DFT results

gaseous Cr(CO)4(NMe3)⁻, doublet, anion of: tetracarbonyl(trimethylamine)chromium by ωB97X-D3(BJ) -> Hirshfeld atomic charge of Cr 0.14 e, minimum Hirshfeld fragment charge of one carbonyl ligand -0.33 e, most positive Hirshfeld charge on a single CO ligand -0.30 e, q_Hirshfeld(NMe3) 0.10 e, Hirshfeld ρs(Cr) 0.49, minimum Hirshfeld spin population of an individual coordinated CO -0.01